DFT results

isolated neutral Te–W atom pair, for the lowest-energy unrestricted determinant found
functional: scalar-relativistic MP2
remark: unlike r2SCAN's
number of spin-up minus spin-down electrons with the atoms 1.6 Å apart: 2
number of spin-up minus spin-down electrons with the atoms 1.8 Å apart: 2

isolated neutral He–Xe atom pair, for the lowest-energy unrestricted determinant found
functional: scalar-relativistic MP2
remark: less sure, as one determinant describes the pair poorly; unlike r2SCAN's
number of spin-up minus spin-down electrons with the atoms 0.125 Å apart: 0.00

isolated neutral Mo–Xe atom pair, for the lowest-energy unrestricted determinant found
functional: scalar-relativistic MP2
remark: unlike r2SCAN's
number of spin-up minus spin-down electrons with the atoms 0.4 Å apart: 4
number of spin-up minus spin-down electrons with the atoms 0.6 Å apart: 0.00
number of spin-up minus spin-down electrons with the atoms 1.3 Å apart: 0.00
number of spin-up minus spin-down electrons with the atoms 1.4 Å apart: 0.00

isolated neutral Ar–Fe atom pair, for the lowest-energy unrestricted determinant found
functional: scalar-relativistic r2SCAN
number of spin-up minus spin-down electrons with the atoms 0.2 Å apart: 0.00
number of spin-up minus spin-down electrons with the atoms 0.25 Å apart: 0.00
number of spin-up minus spin-down electrons with the atoms 0.3 Å apart: 0.00
number of spin-up minus spin-down electrons with the atoms 0.35 Å apart: 0.00
number of spin-up minus spin-down electrons with the atoms 0.4 Å apart: 0.00
number of spin-up minus spin-down electrons with the atoms 0.45 Å apart: 0.00

isolated neutral Be–Ag atom pair, for the lowest-energy unrestricted determinant found
functional: scalar-relativistic r2SCAN
number of spin-up minus spin-down electrons with the atoms 0.125 Å apart: 3
number of spin-up minus spin-down electrons with the atoms 0.15 Å apart: 3
number of spin-up minus spin-down electrons with the atoms 0.2 Å apart: 3
number of spin-up minus spin-down electrons with the atoms 0.25 Å apart: 1
number of spin-up minus spin-down electrons with the atoms 0.3 Å apart: 1
number of spin-up minus spin-down electrons with the atoms 0.35 Å apart: 1

an isolated pair of neutral Fe and Te atoms, lowest electronic state found, spin-unrestricted
functional: scalar-relativistic ωB97M-V
remark: unlike r2SCAN's
number of spin-up minus spin-down electrons with the atoms 1 Å apart: 0.00
number of spin-up minus spin-down electrons with the atoms 1.5 Å apart: 4

isolated neutral B–Ca atom pair, for the lowest-energy unrestricted determinant found
functional: scalar-relativistic Hartree-Fock
remark: unlike r2SCAN's
number of spin-up minus spin-down electrons with the atoms 0.1 Å apart: 5

free pair of neutral strontium atoms, for the lowest-energy unrestricted determinant found
functional: scalar-relativistic MP2
remark: unlike r2SCAN's
number of spin-up minus spin-down electrons with the atoms 0.3 Å apart: 2
number of spin-up minus spin-down electrons with the atoms 0.9 Å apart: 0.00
number of spin-up minus spin-down electrons with the atoms 1.1 Å apart: 0.00
number of spin-up minus spin-down electrons with the atoms 1.2 Å apart: 2
number of spin-up minus spin-down electrons with the atoms 1.3 Å apart: 2
number of spin-up minus spin-down electrons with the atoms 1.4 Å apart: 2